With PBEsol, we obtain for Y substituting for Zr in Zr2PdAl3 in R-3m (1 in 8) a density of states within about 0.4 eV of the Fermi level of 0.857 states/eV per atom.
With r²SCAN, we obtain for a RbK2PtO4(100) slab in I-4m2 (film thickness 9.5 Å) a surface energy of 0.59 J/m².
Calculations on a CoTi2S4(001) slab in C2/m (film thickness 5.1 Å) with r²SCAN yield a density of states within about 0.2 eV of the Fermi level of 0.480 states/eV per atom.
Calculations on the (010) surface of FeBi2SnO6 in P21/c (9.0 Å film) with PBEsol yield a largest spin moment on one atom of 3.336 μB.
Calculations on a BaRhO6I(11-20) slab in P312 (film thickness 7.9 Å) with r²SCAN yield an electron affinity of 4.45 eV.
Calculations on a substitutional selenium impurity at the tellurium site (site 2 of 7) in MgCd3Hg3Te7 in Cm (site fraction 1/21) with HSE06 yield a theoretical widest gap near the Fermi level of 0.689 eV and a theoretical gap between filled and empty levels of 0.689 eV.
With HSE06, we obtain for a substitutional cobalt impurity at the nickel site in Na2TiNi2S4 in P-1 (site fraction 1/6) a density of states within about 0.4 eV of the Fermi level of 0.003 states/eV per atom, a net spin moment of the cell of 7 μB and a largest spin moment on one atom of 2.490 μB.
With HSE06+D3(BJ), we obtain for a neutral vacant bromine site in Sr2TeBr2 in P-3m1 (30-atom simulation cell) a theoretical widest gap near the Fermi level of 2.494 eV, a theoretical gap between filled and empty levels of 0.972 eV, a net spin moment of the cell of 1 μB and a largest spin moment on one atom of 0.036 μB.
With PET-OMat-S (machine-learned potential), we obtain for a substitutional antimony impurity at the germanium site in Ba2GeAs2 in P2_1/c (site fraction 1/8) a substitution energy of 0.28 eV.
With PBEsol, we obtain for a substitutional iron impurity at the cobalt site (site 4 of 8) in Co4NiCu in P3m1 (with 4.17% iron) a density of states within about 0.4 eV of the Fermi level of 0.943 states/eV per atom, a spin polarisation near the Fermi level of -53.52 %, a net spin moment of the cell of 43 μB and a largest spin moment on one atom of 2.423 μB.
With PBEsol, we obtain for Zr2PdGe2 in P4/mbm a bulk modulus of 152 GPa.
With rev-vdW-DF2, we obtain for a two-dimensional crystal of Zr2TaSnSe8 in Pm (layer number N = 1) a work function of 5.49 eV.
With HSE06, we obtain for an AgSnBi(10-11) slab in R-3m (film thickness 11.5 Å) a work function of 4.42 eV.
With r²SCAN, we obtain for a BaYb2NiO5(100) slab in Immm (film thickness 5.5 Å) (remark: doubtful: the cell isn't fully relaxed) an ionization energy of 3.88 eV.
Calculations on uranium sesquinitride in P-3m1 with HSE06 yield a magnetic moment of 0.60 μB per atom.
With HSE06, we obtain for CrW5Pt2 in P-4m2 a theoretical band gap of 0.00 eV.
Calculations on a substitutional copper impurity at the manganese site in MnFe7 in P4/mmm (site fraction 1/4) with r²SCAN (remark: doubtful: the cell isn't fully relaxed) yield a density of states within about 0.4 eV of the Fermi level of 0.796 states/eV per atom, a spin polarisation near the Fermi level of -54.41 %, a net spin moment of the cell of 83.96 μB and a largest spin moment on one atom of 3.334 μB.
With r²SCAN, we obtain for a slab model of the (10-11) surface of Pd7Ag2 (~11 Å slab cut parallel to {311} of the cubic parent structure, with Au occupying the outermost Ag sites) a density of states within about 0.2 eV of the Fermi level of 1.448 states/eV per atom.
With vdW-DF3-opt1, we obtain for a substitutional rhodium impurity at the cobalt site in AuCoS2 in R-3m (site fraction 1/7) a theoretical widest gap near the Fermi level of 0.290 eV and a theoretical gap between filled and empty levels of 0.290 eV.
With LDA, we obtain for Al5As2P2Sb in Imm2 (remark: doubtful: it includes the strain energy of another functional's geometry) an energy of mixing from Al5As4Sb and Al5P4Sb in the Imm2 structure of 2.493 meV/atom.
With r²SCAN+D3(BJ), we obtain for neutral interstitial hydrogen in CuZrBr6 in C2 (32-atom simulation cell) a largest shift of a host atom of 1.140 Å.
With r²SCAN, we obtain for Hf2ZrRu3Ge2Si in Amm2 a volume of 16.0 Å³ per atom.
With DD-RSH-CAM, we obtain for Sr2Bi2O2S3 in C2/m a theoretical widest gap near the Fermi level of 2.241 eV and a theoretical gap between filled and empty levels of 2.241 eV.
Calculations on an Y2Rh2Zn(010) slab in Immm (film thickness 5.8 Å) with PBEsol yield a surface energy of 1.59 J/m².